First-principles data

The (110) surface of zinc-blende SiGe (space group F-43m) (5.9 Å film, hydrogen-capped) was studied in rSCAN, where its ionization energy equals 4.90 eV.
Within DFT-PBEsol, carborundum (SiC) (space group Pm) is found to have a density of states within about 0.4 eV of the Fermi level of 0.124 states/eV per atom.
Within DFT-PBEsol, the (110) facet of InLi₃ (space group Fm3̄m) (d_slab = 4.7 Å) is found to have a work function of 2.92 eV.
Within DFT-PBE, the (112̄0) facet of ZnCdSSe (space group P3m1) (d_slab = 4.1 Å) is found to have a mean distance to the nearest neighbour of 2.366 Å, a distance between the film's outermost nuclei of 2.823 Å and a shortest distance between two atoms of 2.272 Å.